Calculated properties

| compound | space group | functional | surface energy σ [J/m2] |
|---|---|---|---|
| trigonal InGaTe(01-12) | #156 | r²SCAN | 0.3 |
| cubic ordered Mg0.75Hg0.25O(211) | #221 | r2SCAN+rVV10 | 0.7 |